DFT results

compound	functional	remark	upper-bound log10 k(p→∞) at 200 °C, with k in s⁻¹	upper-bound log10 k(p→∞) at 300 °C, with k in s⁻¹	upper-bound log10 k(p→∞) at 400 °C, with k in s⁻¹
gas-phase reaction La(NH2)3 → La(NH2)2 + NH2	a collision-limit estimate on ωB97M-V//PBE0-D3(BJ)	not checked against measurements	-25.5	-17.8	-12.5